Computed values

Task: estimate the r2SCAN ΔSCF on r2SCAN+rVV10 geometries result for a surface Rh atom (bonded to 9 Rh, and to C of the adsorbate; level with the adsorbate-free surface's top heavy atom) beside intact adsorbed RuCp2 on bare Rh(111) (coverage 1.01 per nm²) (remark: its lab check passed, but had no case like this; partly dissociated, with a bond stretched by over 18%; at best metastable, as a reacted form is lower).
Answer: Rh 3d5/2 binding energy (referenced to the Fermi level, calibrated to one measured line) 307.04 eV, Rh 3d5/2 relative binding energy (substrate line set to zero) -0.18 eV, Rh 3d5/2 XPS shift due to initial-state effects, measured from the substrate's own peak -0.41 eV and ΔBE_final(Rh 3d5/2) vs. substrate peak 0.23 eV